First-principles data

| Formula | Space group | Functional | Remark | Mixing enthalpy with respect to Cmcm InVO4 and Cmcm GaVO4 [meV/atom] |
|---|---|---|---|---|
| ordered In0.5Ga0.5VO4 | C2/m | WC | doubtful: it includes the strain energy of another functional's geometry | -0.877 |